HISS run on Fe3GaAl2 [P4/mmm] finished: density of states within about 0.2 eV of the Fermi level = 0.263 states/eV per atom, spin polarisation near the Fermi level = -39.58 %, largest spin moment on one atom = 2.536 μB
PBEsol run on Ir₃Rh [Pm3̄m], (111) facet, d_slab = 17.6 Å (remark: doubtful) finished: density of states within about 0.2 eV of the Fermi level = 1.067 states/eV per atom
HSE06 run on ordered CdSe₀.₅Te₀.₅ [P4/nmm], (100) facet, d_slab = 6.2 Å (remark: doubtful) finished: density of states within about 0.2 eV of the Fermi level = 0.133 states/eV per atom
PBEsol run on CaPuO₄ [R3̄m], (112̄0) facet, d_slab = 7.7 Å (remark: doubtful) finished: density of states within about 0.2 eV of the Fermi level = 0.682 states/eV per atom, spin polarisation near the Fermi level = 100 %
PBEsol run on CoNi₂Cu [P4/mmm], (110) facet, d_slab = 7.0 Å finished: density of states within about 0.2 eV of the Fermi level = 1.050 states/eV per atom, spin polarisation near the Fermi level = -63.96 %, largest spin moment on one atom = 1.910 μB
HSE06 run on MgAuZn₂ [I4̄m2], (100) facet, d_slab = 6.1 Å (remark: doubtful) finished: density of states within about 0.2 eV of the Fermi level = 0.340 states/eV per atom
mBEEF run on CeOsSi3 [I4mm], (100) surface, 8.3 Å film finished: density of states within about 0.2 eV of the Fermi level = 0.940 states/eV per atom
r2SCAN+D3(BJ)-ATM run on Pt₅PdCu₆ [P2/m], (001) facet, d_slab = 13.0 Å finished: density of states within about 0.2 eV of the Fermi level = 0.817 states/eV per atom
LDA run on L12 NbRh₃, (111) facet, d_slab = 6.7 Å finished: density of states within about 0.2 eV of the Fermi level = 1.071 states/eV per atom
HSEsol run on RhNi [I41/amd], (100) surface, 7.2 Å film (remark: doubtful: a missing or small moment may come from starting with too little spin, or none) finished: density of states within about 0.2 eV of the Fermi level = 0.884 states/eV per atom
r2SCAN+D3(BJ)-ATM run on ZrPd2Al5 [I4/mmm], (100) surface, 8.2 Å film finished: density of states within about 0.2 eV of the Fermi level = 0.398 states/eV per atom
HSE06 run on V₇Mo₂ [C2/m], (001) facet, d_slab = 8.5 Å finished: density of states within about 0.2 eV of the Fermi level = 0.947 states/eV per atom
vdW-DF-cx run on TiMn2Al [Fm-3m] (remark: doubtful) finished: density of states within about 0.2 eV of the Fermi level = 0.613 states/eV per atom, mean Fermi velocity = 1.673 10⁵ m/s, spin polarisation near the Fermi level = -86.61 %, largest spin moment on one atom = 1.803 μB
PBEsol run on ZrFeNiSi₂ [I4̄m2] finished: density of states within about 0.2 eV of the Fermi level = 0.594 states/eV per atom, shear modulus (Hill average) = 108.9 GPa, Young's modulus (Hill average) = 275.3 GPa, elastic constant C11 = 309.1 GPa, elastic constant C12 = 131.9 GPa, elastic constant C13 = 133.7 GPa
r2SCAN run on WRu3Al2 [P4/mmm], (101) surface, 11.4 Å film finished: density of states within about 0.2 eV of the Fermi level = 0.583 states/eV per atom
PBEsol run on ScZrIn [I4mm], (100) facet, d_slab = 8.2 Å finished: density of states within about 0.2 eV of the Fermi level = 1.162 states/eV per atom
r2SCAN run on ZrNbGa [I4/mmm], (100) facet, d_slab = 9.6 Å finished: density of states within about 0.2 eV of the Fermi level = 0.985 states/eV per atom
PBEsol run on MnAu₂Ag₆ [C2/m], (001) facet, d_slab = 12.1 Å finished: density of states within about 0.2 eV of the Fermi level = 0.373 states/eV per atom, spin polarisation near the Fermi level = -15.69 %, largest spin moment on one atom = 4.112 μB
PBEsol run on ordered Hf₀.₅Zr₀.₅Pd₂In [P6̄m2], (112̄0) facet, d_slab = 4.5 Å finished: density of states within about 0.2 eV of the Fermi level = 0.744 states/eV per atom
r2SCAN run on MoMn₂Ga [Fm3̄m] (remark: doubtful) finished: density of states within about 0.2 eV of the Fermi level = 0.456 states/eV per atom, mean Fermi velocity = 3.527 10⁵ m/s, spin polarisation near the Fermi level = -27.34 %, largest spin moment on one atom = 3.454 μB
TM run on Pd₃AgCu₂ [P3̄m1] finished: density of states within about 0.2 eV of the Fermi level = 0.486 states/eV per atom
MS1 run on Co₂Ni [I4/mmm], (100) facet, d_slab = 6.1 Å finished: density of states within about 0.2 eV of the Fermi level = 0.682 states/eV per atom, spin polarisation near the Fermi level = -58.94 %, largest spin moment on one atom = 2.045 μB
GAM run on Hf₃PtCu₂Zn₃ [P6̄2m], (101̄0) facet, d_slab = 5.9 Å finished: density of states within about 0.2 eV of the Fermi level = 1.279 states/eV per atom
HSE06 run on NiV₂Se₄ [C2/m], (010) facet, d_slab = 5.0 Å finished: density of states within about 0.2 eV of the Fermi level = 0.368 states/eV per atom